Crystal	Symmetry	Case	expt.	Theory	Remark	Result
ZrS2 (zirconium disulphide)	P-3m1	1T polytype	a = 3.662 Å (hexagonal)	r2SCAN+rVV10	-	lattice constant a 3.676 Å; lattice constant c 5.857 Å
unsupported (111) nanosheet comprising 5 cationic layers of orthorhombic Pbcn-HfO2	-	indexed on a 4.9 × 5.7 × 5.2 Å cell, at -3% biaxial strain, bare	-	r2SCAN on r2SCAN+rVV10 geometries	not checked against measurements; it may have no barrier to the lower form; only metastable	surface energy (mean of both faces, relative to the equally strained crystal) 1.4 J/m²; energy relative to the bulk monoclinic (P21/c) phase without strain 571.8 meV per cation; magnitude of the difference between its faces' vacuum levels 0.75 eV
zinc-blende aluminium arsenide	F-43m	interstitial fluorine atom (F(i)), charge -1, no free-carrier scattering, 1e20 defects/cm³, 300 K, relaxation-time approximation	-	r2SCAN + T-matrix and Boltzmann transport	this method missed its lab check on dopants that give free carriers; the defect's scattering is probably a little low	phonon frequency (below which 50% of the heat is carried) 1.7 THz; phonon mean free path (below which 50% of the heat is carried) 390 nm
amorphous Al2O3 bearing 7.2 OH groups per square nanometer	-	surface Al atom (bonded to 5 O, and to N of the adsorbate; 1.9 Å below the adsorbate-free surface's top heavy atom) beside intact adsorbed (3-aminopropyl)triethoxysilane, coverage 0.45 per nm²	-	r2SCAN ΔSCF on r2SCAN+rVV10 geometries	its lab check passed, but had no case like this; one small patch, and a learned potential made the glass; the surface is metastable, as it has a lower form	core-level Al 2p3/2 binding-energy shift (relative to the substrate's own line) 0.39 eV; initial-state part of the Al 2p3/2 shift (relative to the substrate's own line) 0.34 eV; final-state (screening) part of the Al 2p3/2 shift (relative to the substrate's own line) 0.05 eV
splitting of the silicon–nitrogen bond of SiF2-NH in the SiF2NH(SiH2NH)3 ring, a molecular model of silicon nitride, on reaction with OH⁻ in water	-	3 further explicit waters, etchant at 1 mol/L, associative path	-	ωB97M-V/SMD//B3LYP-D4	this method missed its lab check; in ωB97M-V/SMD it lies below a neighboring minimum, so is no barrier from that side	Gibbs energy of the second transition state relative to the separated reactants (2 H transfers, 25 °C) 25.4 kJ/mol; Gibbs energy of the third transition state relative to the separated reactants (H transfer, 25 °C) 6.0 kJ/mol
single Al atom adsorbed on Ir(111) at a biaxial strain of −3%	-	-	-	r2SCAN+rVV10	not checked against measurements	hopping diffusion barrier in the easiest direction 0.185 eV
HfN (hafnium(III) nitride)	Fm-3m	bound C–vacancy pair, with the vacancy on the N site,, C next to 6 Hf	-	DFT-r2SCAN	-	vibrational energy ħω of C in the fixed host (lowest of three modes) 79 meV; vibrational energy ħω of C in the fixed host (middle of three modes) 79 meV; vibrational energy ħω of C in the fixed host (highest of three modes) 79 meV
zinc-blende Ge0.5Si0.5	F-43m	interstitial carbon atom (C(i)), ordered model, charge +1, 1 unpaired electron, no free-carrier scattering	-	r2SCAN + T-matrix and Boltzmann transport	this method missed its lab check on dopants that give free carriers; leaves out scattering by the defect's spin or reorientation; the real, disordered material conducts heat much less well	lattice thermal conductivity at 300 K (1e17 defects/cm³) 127 W/(m K); lattice thermal conductivity at 300 K (1e18 defects/cm³) 121 W/(m K); lattice thermal conductivity at 300 K (1e19 defects/cm³) 92.6 W/(m K); lattice thermal conductivity at 300 K (1e20 defects/cm³) 45.8 W/(m K); lattice thermal conductivity at 300 K (1e21 defects/cm³) 17.0 W/(m K)
amorphous Ga-Zn oxide (Ga:Zn = 1:5)	-	O atom (bonded to 1 Ga and 2 Zn; 3.40 Å from the defect) at interstitial H (charge -1; as a hydroxyl; nearest metals Zn at 2.2 Å, Zn at 2.3 Å, Zn at 2.3 Å, Zn at 2.4 Å and Zn at 2.5 Å)	-	LAK on r2SCAN geometries	such values missed their lab check; a learned potential made the glass; it may ionize in a larger cell; metals trap two of the electrons, and in HSE06 such forms are almost never as stable as charge +1	quadrupole coupling C_Q of ¹⁷O 4.03 MHz
RhSi (rhodium monosilicide)	Pnma	scandium diffusion via vacancies, on Rh's site, paired with a vacancy of Rh, axes b < a < c	-	DFT-r2SCAN	-	Bader charge of Sc (in the lowest state) 1.56 e; magnetic moment of Sc (in the lowest state) 0 μB; relaxation volume (in the lowest state) 3.9 Å³; shortest Sc-Si distance (in the lowest state) 2.60 Å; shortest Sc-Rh distance (in the lowest state) 2.75 Å
gas-phase protolysis Ti(N(CH3)2)3Cp + HCOOH → Ti(N(CH3)2)2(HCOO)Cp + HN(CH3)2	-	-	-	PW6B95-D3(BJ)//ωB97X-D3(BJ)	the same calculation in ωB97M-V missed its lab check on activation energies; a lower saddle may exist	transition-state enthalpy at 298 K (relative to the separated reactants, singlet path, step 1 of 2) -49.7 kJ/mol
otherwise clean InAs(110)	-	reaction Cl* + H* → HCl(g) (recombinative desorption) at two bonded surface atoms (In-Cl and As-H), 1.57 nm² cell	-	ωB97M-V//r2SCAN+rVV10	r2SCAN+rVV10 missed its lab check on barriers	activation barrier 1.52 eV; reverse barrier (from the adsorbed products) 0.60 eV
gaseous Ir(acac)	-	name: (acetylacetonato)iridium	-	CCSD(T)//ωB97X-D3(BJ)	not checked against measurements; a ground state's spin is unsure; not a one-electron transition, so may not be a spectrum's first strong band	anion vertical detachment energy 1.56 eV
non-crystalline Si2N2O with functional groups at areal densities of 1.7 nm⁻² (NH2), 3.4 nm⁻² (OH) and 3.4 nm⁻² (NH)	-	etch step (*N)(*O)2Si(OH) + H2O(g) + H2O(g) → (*N)(*O)Si(OH)2 + *OH + H2O(g) (H2O breaking the Si-O back bond, with a second H2O as the proton's relay), at the Si that starts bonded to O at 1.62, O at 1.63, O at 1.63 and N at 1.71 Å, whose 1.63 Å bond breaks, 1.18 nm² cell	-	r2SCAN+rVV10	this method missed its lab check on barriers; its edge-sharing tetrahedra may be unusually reactive; one patch of a glass that a learned potential made; one site of one small amorphous model; the surface is metastable, as it has a lower form	activation barrier (from the adsorbed state) 1.09 eV; transition-state energy (relative to the separated reactants) -0.51 eV; reverse barrier (from the adsorbed products) 0.54 eV
Σ7 (41-50)[0001] symmetric tilt grain boundary in hcp Hf	-	-	-	r2SCAN + Landauer transport	this method missed its lab check; may include another fault beside the boundary; a lower structure may exist; may depend on the cell's size; the boundary is a wide layer	specific resistance 3.74 fΩ m²; mean electron reflection probability 65.8 %; Landauer conductance per area 0.1757 ×10¹⁵ S/m²
SiH3CH3 on Co/Si-terminated CoSi2(110)	-	-	-	detailed balance with unit sticking on rev-vdW-DF2	this method missed its lab check on binding energies; some starts fell apart, so it may be short-lived	log10 of the desorption rate constant in s⁻¹ (200 °C) 11.8; log10 of the desorption rate constant in s⁻¹ (300 °C) 12.2; log10 of the desorption rate constant in s⁻¹ (400 °C) 12.4
hydroxylated (-111) surface of monoclinic ZrO2 with 4.5 bridging OH groups per nm²	-	C atom (bonded to H and 2 C; one of 5 alike) of intact adsorbed benzaldehyde, coverage 0.75 per nm²	-	r2SCAN on r2SCAN+rVV10 geometries	a bond of the surface opens	Bader charge of C (ground state) -0.10 e; Bader charge of C (with the core hole, counting its charge) -1.24 e; adsorbate's gain of Bader electrons with the core hole (which overstates the charge transfer) 0.15; range of the initial-state C 1s shifts over the like atoms (highest less lowest) 0.20 eV
Mg on Ga's site with added H near the interface of amorphous HfO2 on amorphous InGaZnO4	-	3.1 Å into the amorphous InGaZnO4 from interface 1	-	DFT-r2SCAN	one site in one model; not checked against measurements	binding energy (positive if bound) relative to a free H atom (charge +1 before and after) 3.55 eV; binding energy (positive if bound) relative to a free H atom (charge 0 before and after) 4.61 eV
amorphous In-Ga oxide (In:Ga = 1:2)	-	Ga atom (neighbours O at 1.85, 1.93, 1.97 and 1.98 Å; nearest metal Ga at 2.68 Å; 2.09 Å from the defect) at an O vacancy holding one H (charge 0; as H on metal; the missing O was bonded to 4 Ga; nearest metals Ga at 1.7 Å, Ga at 2.0 Å, Ga at 2.1 Å, Ga at 2.1 Å and Ga at 3.3 Å)	-	HSE06 on r2SCAN geometries	not checked against measurements; a learned potential made the glass; this method's Ga and In couplings were 30 to 70% too small in two measured radicals; the isotropic part lacks core polarization; this form is never the stable one in HSE06	isotropic ⁶⁹Ga hyperfine coupling 807 MHz; principal ⁶⁹Ga hyperfine value (smallest in size) 760 MHz; principal ⁶⁹Ga hyperfine value (middle in size) 763 MHz; principal ⁶⁹Ga hyperfine value (largest in size) 897 MHz
gaseous Cr(OAc)3	-	name: tris(acetato)chromium	-	ωB97M-V//ωB97X-D3(BJ)	not checked against measurements	vertical ionization energy 9.71 eV; adiabatic ionization energy 8.99 eV; adiabatic electron affinity 1.44 eV; anion vertical detachment energy 3.43 eV
a-In–Ga–Zn–O with cation ratio In:Ga:Zn = 2:3:1	-	O atom (bonded to 3 In and 1 Ga; 3.30 Å from the defect) at an O vacancy with one H 4.2 Å away (charge -1; as H on metal; the missing O was bonded to 2 In and 2 Ga; the metals nearest to the vacant site are In at 1.6 Å, Zn at 1.8 Å, Ga at 1.9 Å, Ga at 3.1 Å and Ga at 3.6 Å)	-	HSE06 on r2SCAN geometries	such values missed their lab check; a learned potential made the glass; it may ionize in a larger cell; metals trap two of the electrons, and in HSE06 such forms are almost never as stable as charge +1	quadrupole coupling C_Q of ¹⁷O -1.86 MHz
substitutionally In-doped Zn2SnO4 (P4122) (6.25% of Zn sites, 1.5×10²¹ cm⁻³)	-	periodic array of neutral dopants, site beside 6 O, at the undoped r2SCAN lattice, site symmetry 2, no spin-orbit coupling	-	DFT-r2SCAN	the same calculation in HSE06 missed its lab check; another form is close in energy, and other methods may prefer it	computed change in the band gap (undoped host with as many electrons in jellium) -0.021 eV; rise of the absorption edge (undoped host with as many electrons in jellium) 1.362 eV; optical effective mass (undoped host with as many electrons in jellium) 0.469 m_e; unscreened plasma energy (undoped host with as many electrons in jellium) 2.13 eV
non-crystalline In-Ga oxide of metal composition In:Ga = 2:1	-	O atom (neighbours Ga at 1.92 Å (which has 4 O), In at 2.23 Å (6 O), In at 2.27 Å (5 O), In at 2.40 Å (6 O); 2.77 Å from the defect) at an O vacancy holding one H (charge +1; as H on metal; the missing O was bonded to 1 In and 2 Ga; nearest metals Ga at 1.9 Å, Ga at 2.5 Å, In at 2.6 Å, In at 2.9 Å and Ga at 3.6 Å)	-	HSE06 on r2SCAN geometries	such values missed their lab check; a learned potential made the glass; the sign means little, as η is near 1	quadrupole coupling C_Q of ¹⁷O -3.10 MHz; field-gradient asymmetry η 0.93
ZnInGaO4 (IGZO)	R3m	manganese at the gallium position (Mn(Ga)), ordered model, neutral, 4 unpaired electrons, 1e20 defects/cm³	-	r2SCAN + T-matrix and Boltzmann transport	this method missed its lab check; leaves out scattering by the defect's spin or reorientation; the real, disordered material conducts heat much less well	mean phonon-defect scattering rate (0.5 THz) 0.0031 ns⁻¹; mean phonon-defect scattering rate (1 THz) 0.043 ns⁻¹; mean phonon-defect scattering rate (1.5 THz) 0.23 ns⁻¹; mean phonon-defect scattering rate (2 THz) 0.74 ns⁻¹; mean phonon-defect scattering rate (3 THz) 13 ns⁻¹; mean phonon-defect scattering rate (4 THz) 8.0 ns⁻¹
a shorted capacitor of tetragonal (P4mm) PbTiO3 (001) on SrO-ended SrRuO3(001) and under Pd(001)	-	17 cation planes thick, ending in TiO2, cubic perovskite SrRuO3 and fcc Pd strained to fit the film, abrupt single-domain model	-	PBEsol on r2SCAN+rVV10 geometries	not checked against measurements; sensitive to spin; a band edge is near the Fermi level in r2SCAN+rVV10, so carriers may spill into the film; carriers spilled into the film in r2SCAN+rVV10, so barriers and fields reflect a pinned band edge, not the interface; such voltages were far off in lab checks, mostly with the wrong sign	built-in voltage (top electron barrier minus bottom, at zero displacement field) -0.30 V
solid W(C9H14N2)(CO)5 (C9H14N2 has SMILES C=CCN1[C-]=[N+](CC=C)CC1)	-	molecular crystal, space group P21/c, 4 formula units per primitive cell	-	r2SCAN-D4//rev-vdW-DF2	the same calculation in rev-vdW-DF2 missed its lab check on differences between like compounds	static sublimation energy (no vibrations) 124.5 kJ/mol; sublimation enthalpy at 298 K 119.2 kJ/mol; D4 dispersion part of the static sublimation energy 73.8 kJ/mol
reaction IrCl* → Ir* + Cl* on Al/Ir-terminated IrAl(110) precovered with 3.9 I per nm²	-	1.02 nm² cell	-	optB88-vdW//rev-vdW-DF2	this method puts whole depositions too far uphill	reaction energy (each species adsorbed separately) 0.24 eV
β-gallium sesquioxide	-	hafnium at the gallium position next to an oxygen self-interstitial (Hf(Ga)–O(i)), charge -1, on the Ga site with 6 O at 1.94 to 2.07 Å, atom: O with 2 Ga at 1.91 to 1.92 Å, 1 Hf at 2.04 Å and 4 O at 2.28 to 2.47 Å, part of the defect	-	PBEsol ΔSCF on r2SCAN geometries	such values missed their lab check	core-level O 1s binding-energy shift (relative to the mean over O's sites in the perfect crystal) -2.06 eV
interstitial H in the W(110) subsurface	-	the most weakly bound atom of an adsorbed layer of 10.5 H atoms/nm² (6 per cell), with the others left on the surface, most stable site 2.15 to 4.3 Å deep	-	r2SCAN+rVV10 on rescaled rev-vdW-DF2 geometries	the same calculation in rev-vdW-DF2 missed its lab check on pure metals	energy relative to H on the surface 1.65 eV
Nb	Im-3m	in tension along [111], other stresses relaxed	-	DFT-r2SCAN	-	distance between the Nb-Nb neighbours that the load stretches most (at 22.5% tensile strain) 3.504 Å; distance between the Nb-Nb neighbours that the load stretches most (at 25% tensile strain) 3.576 Å; distance between the Nb-Nb neighbours that the load stretches most (at 27.5% tensile strain) 3.648 Å
α-cristobalite SiO2(101) at a hydroxyl coverage of 4.9 nm⁻² (one OH per silanol Si)	-	reaction O-H* + SnI4 → O-SnI3* + HI (first ligand exchange), 1.63 nm² cell	-	transition-state theory on rev-vdW-DF2//r2SCAN+rVV10	r2SCAN+rVV10 missed its lab check on barriers	log10 of the rate of crossing the barrier in s⁻¹ (from the gas at 1 Torr, per free site, 100 °C) -7.1; log10 of the rate of crossing the barrier in s⁻¹ (from the gas at 1 Torr, per free site, 200 °C) -5.9; log10 of the rate of crossing the barrier in s⁻¹ (from the gas at 1 Torr, per free site, 300 °C) -5.1; log10 of the rate of crossing the barrier in s⁻¹ (from the gas at 1 Torr, per free site, 400 °C) -4.5; log10 of the rate constant of crossing the barrier in s⁻¹ (from the adsorbed state, 100 °C) -2.3; log10 of the rate constant of crossing the barrier in s⁻¹ (from the adsorbed state, 200 °C) 0.6
reaction Al(dmap)(CH3)2* → Al(CH3)2* + dmap* on Al/Cu-terminated η2-CuAl(001) (axes b < c < a)	-	dmap: 1-dimethylamino-2-propoxide	-	optB88-vdW//rev-vdW-DF2	this method puts whole depositions too far uphill	reaction energy (each species adsorbed separately) 0.29 eV